Computed values

Within Boltzmann equation in r²SCAN+rVV10, Sr2SnSe4 in Ama2 (temperature: 300) is found to have a mean lattice thermal conductivity at 300 K by the Boltzmann equation in r2SCAN of 0.53 W/(m K).